First-principles data

- O-deficient site (V_O) with added Cl close to the a-ZrO₂/a-Al₂O₃ interface, z = 0.1 Å into amorphous Al₂O₃, with z = 0 at interface 1: DFT (r2SCAN) (remark: one site in one model; the glass itself may hold the carrier; the same calculation in HSE06 missed its lab check) ε(+1/0) − E_VBM, a-ZrO₂ 3.78 eV